First-principles data

| compound | case | method | length of the W–Br bond that is cleaved in the reaction [Å] | tungsten-bromine bond order from Mayer analysis for the bond that the reaction breaks | length of the Al–Cl bond that is cleaved in the reaction [Å] | aluminum-chlorine bond order from Mayer analysis for the bond that the reaction breaks | d(W–Cl) for the bond formed by the reaction [Å] | Mayer bond order for the tungsten–chlorine bond established in the course of the reaction |
|---|---|---|---|---|---|---|---|---|
| the product complex of the gas-phase ligand exchange WBr5 + AlCl3 → WBr4Cl + AlBrCl2 | doublet | ωB97X-D3(BJ) | 2.67 | 0.54 | 3.79 | 0.00 | 2.25 | 1.28 |